PBEsol on HSE06 geometries predicts that Sn on Hf's site next to interstitial Li in monoclinic HfO2 (P21/c) (charge 0, spin 1/2, about C1 symmetry, nucleus: Hf with 7 O at 2.03 to 2.27 Å, 3.94 Å from the atom with the most spin) (remark: this charge is never the stable one; the isotropic part lacks core polarization) has an isotropic hyperfine coupling constant of ¹⁷⁷Hf of 10.1 MHz and a ¹⁷⁷Hf anisotropic hyperfine parameter b (A∥ = a + 2b) of 0.82 MHz.
r²SCAN on HSE06 geometries predicts that the Y–Ti complex (Y_Hf–Ti_Hf) in zircon-type hafnium orthosilicate (charge 0, spin 1/2, about C1 symmetry, nucleus: Hf with 8 O at 2.08 to 2.69 Å, 4.74 Å from the atom with the most spin) (remark: the isotropic part lacks core polarization) has an isotropic hyperfine coupling constant of ¹⁷⁷Hf of -6.22 MHz and a ¹⁷⁷Hf anisotropic hyperfine parameter b (A∥ = a + 2b) of 0.71 MHz.